{"formula": "cubic nickel monoaluminide", "sg": "Pm3̄m", "case": "under a constant hydrostatic pressure of 8 GPa, in shear on (110) along [001], other stresses relaxed, stress and strain counted from the hydrostatic state", "xc": "r2SCAN", "separation of the nickel–aluminum neighbours most extended by the load when sheared to 0% strain [angstrom]": 2.443, "separation of the nickel–aluminum neighbours most extended by the load when sheared to 1.4% strain [angstrom]": 2.460, "separation of the nickel–aluminum neighbours most extended by the load when sheared to 3.5% strain [angstrom]": 2.487, "separation of the nickel–aluminum neighbours most extended by the load when sheared to 7% strain [angstrom]": 2.535, "separation of the nickel–aluminum neighbours most extended by the load when sheared to 10.5% strain [angstrom]": 2.588, "separation of the nickel–aluminum neighbours most extended by the load when sheared to 14% strain [angstrom]": 2.644}